Simulation summary

With PBEsol, we obtain for Sc<sub>2</sub>Pd<sub>2</sub>Pb (No. 127) a density of electronic states g(E) within roughly 0.4 eV on either side of the Fermi level of 0.548 states/eV per atom.